Formula	Space group	System	Theory	Remark	Result
Σ43 (335)[1-10] symmetric tilt grain boundary in fcc Rh	-	-	LAK + Landauer transport	the same calculation in r2SCAN missed its lab check; a lower structure may exist	resistance-area product 0.396 fΩ m²; mean electron reflectivity 47.6 %; Landauer conductance per unit cross-sectional area 1.202 ×10¹⁵ S/m²
uncovered (110) face of tungsten	-	intact adsorbed Hf(NMe2)4, surface coverage 0.88 nm⁻²	r²SCAN on r²SCAN+rVV10 geometries	at best metastable, as a reacted form is lower	work function after adsorption 3.20 eV
the gas-phase dissociative electron attachment e⁻ + RuCl → Ru⁻ + Cl	-	-	PBE0-D3(BJ)//ωB97X-D3(BJ)	not checked against measurements; includes a large, rough spin-orbit shift; an atom's spin-orbit lowering may be too small	Eth (thermochemical, 0 K) 2.92 eV
molybdenum disilicide (MoSi2)	I4/mmm	free-standing [001] nanowire (d = 0.63 nm), 18 atoms per unit cell, composition Mo6Si12	PBEsol on rescaled r²SCAN geometries	not checked against measurements	energy ΔE above the bulk crystalline phase (T = 0 K) 1.339 eV atom⁻¹; energy relative to bulk, normalised to the nominal surface area (T = 0 K) 2.52 J m-2
clean Si(111)-2×2 with adatoms	-	band of the antisymmetric Ge-H stretch of GeH3 bonded to Si (2 modes per cell) at the reacting site after the step GeH4(g) → GeH3* + H* (at an adatom and the nearest rest atom (bare Si and bare Si)), simulation cell of 1.5 nm²	r²SCAN+rVV10	the product may have lower forms	average bond length for the stretching mode 1.528 angstrom; Cartesian interatomic force constant along the bond 15.8 eV/Å²
tetragonal PbTiO3	P4mm	Si on O's site, on the 1b site with 1 Ti neighbours at a mean 1.76 Å, with the pure elements as reservoirs	hybrid DFT (HSE06)	an unsure finite-size correction; not checked against measurements	defect formation energy with EF halfway between the VBM and CBM 2.17 eV; thermodynamically stable charge state at EF = E_VBM + Eg/2 6 e; formation energy at the VBM for charge state +6 -7.26 eV
attack by H3PO4(aq) on the SiON model cluster Si(NHSiH3)(OSiH3)(OH)-OSiH3 with rupture of the Si–O bond	-	associative pathway, 3 additional explicit waters, etchant concentration 1 mol/L	B3LYP-D4/C-PCM	this method missed its lab check	Gibbs free energy rise ΔG (25 °C, between the two barrier-defining points of ωB97M-V) 54.4 kJ mol⁻¹
HfSn	P213	at the r2SCAN equilibrium geometry	LAK + Boltzmann transport with a constant mean free path	the same calculation in r2SCAN missed its lab check; the lattice has imaginary phonons at 295 K in one or more functionals	ordinary RH at 295 K (low-field limit, negative if electron-like) 1.52 ×10⁻¹⁰ m³/C